At the PBEsol level, oxygen vacancies in β-gallium oxide (space group C2/m) (fourfold O site, charge +2) (remark: a lower structure may have been missed; this charge state may not be the stable one) shows a minimum vacancy-to-gallium distance d<sub>min</sub> of 2.22 angstrom, a distance of the 2nd to 3rd closest Ga atoms from the vacancy site of 2.30 angstrom and a distance of the 4th nearest gallium atom from the vacant lattice site of 2.83 angstrom.